Calculated properties

HSE06 ΔSCF on r2SCAN+rVV10 geometries run on hydroxylated monoclinic ZrO2(-111), with 4.5 bridging OH per nm², surface Zr atom (bonded to 6 O, and to N of the adsorbate; 1.5 Å below the adsorbate-free surface's top heavy atom; one of 2 alike) beside the adsorbed product of the step O-H* + Zr(NEtMe)4 → O-Zr(NEtMe)3* + HNEtMe, coverage 0.75 per nm² (remark: its lab check passed, but had no case like this; its calibration, in a metal, may not carry over; the product may have lower forms; less sure for a transition metal in a compound) finished: Zr 3d5/2 BE (vs. E_vac of the adsorbate-free surface, one-point calibration to experiment) = 186.12 eV